| Crystal | Symmetry | Functional | Remark | Alloy formation enthalpy from the Fm-3m parent compounds PbF₃ and PbCl₃ [meV atom⁻¹] |
|---|---|---|---|---|
| Cl₂FPb | No. 139 | rev-vdW-DF2 | doubtful: it includes the strain energy of another functional's geometry | -14.78 |